Compound & Space group & Method & Ru spin moment [μB] \\
\hline
9R-BaRuO3 & R-3m & revPBE+D3 & 0.62 \\
layered perovskite RuSr$_{2}$O$_{4}$ & - & r2SCAN+D4 & 1.09 \\
B2 GaRu & Pm$\bar{3}$m & B3LYP & 0.00 \\